Calculated properties

Within DFT (LDA), Al1 Co1 Ni1 Pd3 [P-6m2, no. 187] is found to have a net magnetic moment of 0.4 μB per atom.